DFT results

compound; space group; method; bipolar splitting [eV]
Mn3F8; P21/c; r2SCAN+U+rVV10; 0.00